Simulation summary

BF3 adsorbed on hydroxylated rutile SnO2(110), with 4.7 terminal OH and 4.7 bridging OH per nm², coverage 0.78 per nm², intact | r2SCAN+rVV10 (remark: a bond of the surface opens) | adsorption-induced deformation energy of the surface 0.79 eV | distortion energy of the adsorbate, E_dist,ads 1.73 eV | interaction energy between the deformed adsorbate and the deformed surface -3.85 eV | dispersion component of the adsorption energy from the nonlocal correlation functional -0.23 eV | adsorption-induced change in zero-point energy 0.03 eV | top harmonic vibrational wavenumber of the adsorbate 1189 cm-1
tBuNH2 adsorbed on bare α-Al2O3(0001), coverage 0.73 per nm², intact | r2SCAN+rVV10 | adsorption-induced deformation energy of the surface 0.35 eV | distortion energy of the adsorbate, E_dist,ads 0.05 eV | interaction energy between the deformed adsorbate and the deformed surface -2.63 eV | dispersion component of the adsorption energy from the nonlocal correlation functional -0.33 eV
SnCl4 adsorbed on the amorphous HfO2 surface carrying 6.7 OH per square nanometre, 0.84 intact molecules per nm² | r2SCAN+rVV10 (remark: one small patch, and a learned potential made the glass) | adsorption-induced deformation energy of the surface 1.56 eV | distortion energy of the adsorbate, E_dist,ads 1.57 eV | interaction energy between the deformed adsorbate and the deformed surface -5.37 eV | dispersion component of the adsorption energy from the nonlocal correlation functional -0.52 eV | adsorption-induced change in zero-point energy 0.03 eV | top harmonic vibrational wavenumber of the adsorbate 351 cm-1
CO2 adsorbed on dried amorphous SiO2, with strained, exposed Si and 1.4 free OH per nm², coverage 0.69 per nm², intact | r2SCAN+rVV10 (remark: one small patch, and a learned potential made the glass; the surface is metastable, as it has a lower form; at best metastable, as a reacted form is lower in r2SCAN+rVV10) | adsorption-induced deformation energy of the surface 0.02 eV | distortion energy of the adsorbate, E_dist,ads 0.00 eV | interaction energy between the deformed adsorbate and the deformed surface -0.40 eV | dispersion component of the adsorption energy from the nonlocal correlation functional -0.22 eV | adsorption-induced change in zero-point energy 0.02 eV | top harmonic vibrational wavenumber of the adsorbate 2413 cm-1
Me2AlCl adsorbed on the Si(100)-(2×1) surface with each dimer atom capped by one Br, 0.85 intact molecules per nm² | r2SCAN+rVV10 (remark: at best metastable, as a reacted form is lower in r2SCAN+rVV10) | adsorption-induced deformation energy of the surface 0.02 eV | distortion energy of the adsorbate, E_dist,ads 0.03 eV | interaction energy between the deformed adsorbate and the deformed surface -0.50 eV | dispersion component of the adsorption energy from the nonlocal correlation functional -0.26 eV
SiH3Cl on the 0.25 ML hcp-O (2×2) precovered Ru(0001) surface, 0.99 intact molecules per nm² | r2SCAN+rVV10 (remark: at best metastable, as a reacted form is lower in r2SCAN+rVV10) | adsorption-induced deformation energy of the surface 0.03 eV | distortion energy of the adsorbate, E_dist,ads 0.04 eV | interaction energy between the deformed adsorbate and the deformed surface -0.89 eV | dispersion component of the adsorption energy from the nonlocal correlation functional -0.35 eV | adsorption-induced change in zero-point energy 0.02 eV | top harmonic vibrational wavenumber of the adsorbate 2289 cm-1
thiophene adsorbed on β-Si3N4(0001) with 6.0 F and 6.0 NH per nm², 0.67 intact molecules per nm² | r2SCAN+rVV10 | adsorption-induced deformation energy of the surface 0.01 eV | distortion energy of the adsorbate, E_dist,ads 0.00 eV | interaction energy between the deformed adsorbate and the deformed surface -0.50 eV | dispersion component of the adsorption energy from the nonlocal correlation functional -0.28 eV
NH2(ads) on clean Ir(111), 0.98 intact molecules per nm² | r2SCAN+rVV10 | adsorption-induced deformation energy of the surface 0.21 eV | distortion energy of the adsorbate, E_dist,ads 0.04 eV | interaction energy between the deformed adsorbate and the deformed surface -3.21 eV | dispersion component of the adsorption energy from the nonlocal correlation functional -0.19 eV | adsorption-induced change in zero-point energy 0.22 eV | top harmonic vibrational wavenumber of the adsorbate 3535 cm-1
Ru(EtCp)2 adsorbed on W(110), with half a layer of O in threefold hollows (2×1), 0.88 intact molecules per nm² | r2SCAN+rVV10 | adsorption-induced deformation energy of the surface 0.03 eV | distortion energy of the adsorbate, E_dist,ads 0.08 eV | interaction energy between the deformed adsorbate and the deformed surface -1.12 eV | dispersion component of the adsorption energy from the nonlocal correlation functional -0.81 eV
SiMe3Cl adsorbed on hydroxylated bixbyite Y2O3(111), with 3.1 bridging OH per nm², 0.52 intact molecules per nm² | r2SCAN+rVV10 (remark: at best metastable, as a reacted form is lower in r2SCAN+rVV10) | adsorption-induced deformation energy of the surface 0.04 eV | distortion energy of the adsorbate, E_dist,ads 0.05 eV | interaction energy between the deformed adsorbate and the deformed surface -0.84 eV | dispersion component of the adsorption energy from the nonlocal correlation functional -0.35 eV
atomic Cl adsorbed on chlorinated rutile TiO2(110), with 2.6 terminal Cl and 2.6 bridging Cl per nm², surface concentration 0.87E14 cm-2 | r2SCAN+rVV10 (remark: a bond of the surface opens) | adsorption-induced deformation energy of the surface 3.33 eV | interaction energy between the deformed adsorbate and the deformed surface -4.67 eV | dispersion component of the adsorption energy from the nonlocal correlation functional -0.23 eV | adsorption-induced change in zero-point energy 0.04 eV | top harmonic vibrational wavenumber of the adsorbate 378 cm-1
O adatom on clean In0.5Ga0.5As(110), surface concentration 0.69E14 cm-2 | r2SCAN+rVV10 (remark: the alloy is an ordered stand-in; a bond of the surface opens) | adsorption-induced deformation energy of the surface 0.99 eV | interaction energy between the deformed adsorbate and the deformed surface -5.52 eV | dispersion component of the adsorption energy from the nonlocal correlation functional -0.07 eV | adsorption-induced change in zero-point energy 0.08 eV | top harmonic vibrational wavenumber of the adsorbate 730 cm-1
atomic H adsorbed on bare Re(0001), coverage 0.95 per nm² | r2SCAN+rVV10 | adsorption-induced deformation energy of the surface 0.05 eV | interaction energy between the deformed adsorbate and the deformed surface -3.29 eV | dispersion component of the adsorption energy from the nonlocal correlation functional -0.04 eV | adsorption-induced change in zero-point energy 0.19 eV | top harmonic vibrational wavenumber of the adsorbate 1148 cm-1
freestanding MoS2 monolayer with adsorbed O3, 0.72 intact molecules per nm² | r2SCAN+rVV10 (remark: at best metastable, as a reacted form is lower in r2SCAN+rVV10) | adsorption-induced deformation energy of the surface 0.00 eV | distortion energy of the adsorbate, E_dist,ads 0.01 eV | interaction energy between the deformed adsorbate and the deformed surface -0.28 eV | dispersion component of the adsorption energy from the nonlocal correlation functional -0.14 eV | adsorption-induced change in zero-point energy 0.02 eV | top harmonic vibrational wavenumber of the adsorbate 1173 cm-1
B(OiPr)3 adsorbed on bare Cu(111), 0.67 intact molecules per nm² | r2SCAN+rVV10 | adsorption-induced deformation energy of the surface 0.00 eV | distortion energy of the adsorbate, E_dist,ads 0.15 eV | interaction energy between the deformed adsorbate and the deformed surface -1.21 eV | dispersion component of the adsorption energy from the nonlocal correlation functional -0.82 eV
HfCl4 adsorbed on the amorphous Ta2O5 surface carrying 4.7 OH per square nanometre, 0.79 intact molecules per nm² | r2SCAN+rVV10 (remark: distant slab atoms move, so it may depend on the cell's size; one small patch, and a learned potential made the glass; the surface is metastable, as it has a lower form) | adsorption-induced deformation energy of the surface 2.13 eV | distortion energy of the adsorbate, E_dist,ads 2.08 eV | interaction energy between the deformed adsorbate and the deformed surface -6.42 eV | dispersion component of the adsorption energy from the nonlocal correlation functional -0.58 eV | adsorption-induced change in zero-point energy 0.03 eV | top harmonic vibrational wavenumber of the adsorbate 356 cm-1
TiN(111) with 1 ML NH on the next N sites and adsorbed CH2F2, 1.08 intact molecules per nm² | r2SCAN+rVV10 (remark: an idealized termination) | adsorption-induced deformation energy of the surface 0.05 eV | distortion energy of the adsorbate, E_dist,ads 0.00 eV | interaction energy between the deformed adsorbate and the deformed surface -0.31 eV | dispersion component of the adsorption energy from the nonlocal correlation functional -0.15 eV | adsorption-induced change in zero-point energy 0.02 eV | top harmonic vibrational wavenumber of the adsorbate 3108 cm-1
MeSO3H adsorbed on bare θ-TaN(0001), ending in Ta, 1.12 intact molecules per nm² | r2SCAN+rVV10 (remark: the surface is metastable, as it has a lower form; at best metastable, as a reacted form is lower in r2SCAN+rVV10) | adsorption-induced deformation energy of the surface 0.16 eV | distortion energy of the adsorbate, E_dist,ads 0.60 eV | interaction energy between the deformed adsorbate and the deformed surface -2.11 eV | dispersion component of the adsorption energy from the nonlocal correlation functional -0.36 eV
TiCl4(ads) on clean Al(111), 0.91 intact molecules per nm² | r2SCAN+rVV10 | adsorption-induced deformation energy of the surface 0.27 eV | distortion energy of the adsorbate, E_dist,ads 3.26 eV | interaction energy between the deformed adsorbate and the deformed surface -4.66 eV | dispersion component of the adsorption energy from the nonlocal correlation functional -0.45 eV | adsorption-induced change in zero-point energy 0.00 eV | top harmonic vibrational wavenumber of the adsorbate 375 cm-1
SiMe2(NMe2)2 adsorbed on bare Rh(111), coverage 1.01 per nm², intact | r2SCAN+rVV10 | adsorption-induced deformation energy of the surface 0.23 eV | distortion energy of the adsorbate, E_dist,ads 0.73 eV | interaction energy between the deformed adsorbate and the deformed surface -3.08 eV | dispersion component of the adsorption energy from the nonlocal correlation functional -1.04 eV
Si2H6/fluorinated m-ZrO2(-111) (18.0 F nm⁻²), 0.75 intact molecules per nm² | r2SCAN+rVV10 (remark: the surface is metastable, as it has a lower form) | adsorption-induced deformation energy of the surface 0.12 eV | distortion energy of the adsorbate, E_dist,ads 0.04 eV | interaction energy between the deformed adsorbate and the deformed surface -0.58 eV | dispersion component of the adsorption energy from the nonlocal correlation functional -0.28 eV
AlCl3 adsorbed on Mo(110), with half a layer of O in threefold hollows (2×1), coverage 0.89 per nm², intact | r2SCAN+rVV10 (remark: at best metastable, as a reacted form is lower in r2SCAN+rVV10) | adsorption-induced deformation energy of the surface 0.53 eV | distortion energy of the adsorbate, E_dist,ads 1.01 eV | interaction energy between the deformed adsorbate and the deformed surface -3.76 eV | dispersion component of the adsorption energy from the nonlocal correlation functional -0.51 eV | adsorption-induced change in zero-point energy 0.03 eV | top harmonic vibrational wavenumber of the adsorbate 729 cm-1
Hf(NMe2)4* on bare Ta(110), 0.81 intact molecules per nm² | r2SCAN+rVV10 | adsorption-induced deformation energy of the surface 0.75 eV | distortion energy of the adsorbate, E_dist,ads 1.64 eV | interaction energy between the deformed adsorbate and the deformed surface -5.89 eV | dispersion component of the adsorption energy from the nonlocal correlation functional -1.25 eV
adsorbed atomic O on GaN(10-10) with all top Ga sites NH2-terminated and all top N sites H-terminated (one per site), surface concentration 1.01E14 cm-2 | r2SCAN+rVV10 (remark: at best metastable, as a reacted form is lower in r2SCAN+rVV10) | adsorption-induced deformation energy of the surface 0.37 eV | interaction energy between the deformed adsorbate and the deformed surface -3.18 eV | dispersion component of the adsorption energy from the nonlocal correlation functional -0.09 eV | adsorption-induced change in zero-point energy 0.08 eV | top harmonic vibrational wavenumber of the adsorbate 1015 cm-1